Calculated properties

[TM] LaIr3Ni2 in P6/mmm: density of states within about 0.4 eV of the Fermi level = 0.927 states/eV per atom
[HSE06] TaRhNiZn(100) in I-4m2, slab thickness = 7.7 Å (remark: doubtful: it includes the strain energy of another functional's geometry): surface energy = 2.4 J/m2
[HSE06] ordered In0.8Ga0.2P0.2As0.8(010) in Cm, slab thickness = 6.3 Å: surface energy = 0.6 J/m2
[r2SCAN] Ga5AlPSb5 in P1: lattice constant a = 4.265 Å, lattice constant b = 7.405 Å, lattice constant c = 11.26 Å
[r2SCAN] CuHg2GaTe4 in I-42m, substitutional Ni on the Cu site, substituted fraction x = 1/4: substitution energy = 0.5 eV
[MACE-MPA-0 (machine-learned potential)] CuNb2O6 in P-1 (remark: not the ground state): bulk modulus = 94 GPa
[PBEsol] UCoSn(10-10) in P-62m, slab thickness = 6.0 Å (remark: doubtful: differences from other cells or methods may come from unequal k-meshes, smearings or other settings): largest spin moment on one atom = 1.929 μB
[HSE06] ThRu4P12 in Im-3, neutral P-on-Ru antisite defect, simulation box of 34 atoms: calculated widest gap near the Fermi level = 0.348 eV, calculated gap between filled and empty levels = 0.000 eV
[r2SCAN+SOC] kesterite-type Cu2ZnGeS4, substitutional Ag on the Zn site, substituted fraction x = 1/4: substitution energy = 1.8 eV
[MACE-MPA-0 (machine-learned potential)] Hf4CN in I-4m2: volume = 16 Å³/atom
[PBEsol] C54 TiSi2, substitutional Cd on the Ti site, substituted fraction x = 1/12: density of states within about 0.4 eV of the Fermi level = 0.371 states/eV per atom
[HSE06] Ti2IrO5 in C2/m: net moment = 0.1 μB/atom
[LDA] CoPt5(010) in Cmmm, slab thickness = 17.4 Å: net moment = 0.5 μB/atom
[r2SCAN+rVV10] ThFe2Ge2 in I4/mmm, substitutional Bi on the Ge site, substituted fraction x = 1/10: substitution energy = 2.0 eV
[PET-OMat-S (machine-learned potential)] Ag2CdGeTe3S in P1: volume = 31 Å³/atom
[SOGGA] Na2PbMnCl6 in R3, substitutional Sb on the Mn site, substituted fraction x = 1/4: net spin moment of the cell = 16 μB, largest spin moment on one atom = 4.403 μB
[PBEsol] Na6AsBi in P-6m2: lowest optical phonon at the zone centre (negative if imaginary) = 44.92 cm⁻¹
[rVV10] Li2IrCl6 in R-3, sheet, 1 layer: density of states within about 0.2 eV of the Fermi level = 0.719 states/eV per atom, spin polarisation near the Fermi level = -86.64 %, largest spin moment on one atom = 0.560 μB
[MACE-MPA-0 (machine-learned potential)] Ru3CoNiAl5 in P4mm: lowest optical phonon at the zone centre (negative if imaginary) = 77.32 cm⁻¹
[HSE06] TiPt2Zn2(001) in C2/m, slab thickness = 8.8 Å: density of states within about 0.2 eV of the Fermi level = 0.313 states/eV per atom
[PBEsol] BiSb3W2O12 in Cm: density = 7.655 g/cm³, mean distance to the nearest neighbour = 1.966 Å, lattice constant a = 16.27 Å, lattice constant b = 3.728 Å, lattice constant c = 8.322 Å, β of the conventional cell = 103.0 °
[r2SCAN+rVV10] CaCo4Sn6(001) in I-42m, slab thickness = 13.9 Å: work function = 4.7 eV
[PET-MAD-S 1.6 (machine-learned potential)] FrScSe2 in P6_3/mmc: energy of formation = -1.8 eV/atom
[r2SCAN] GeCu2O4 in C2/c, S substituting for O, 1 in 16: net spin moment of the cell = 0.000 μB, largest spin moment on one atom = 0.680 μB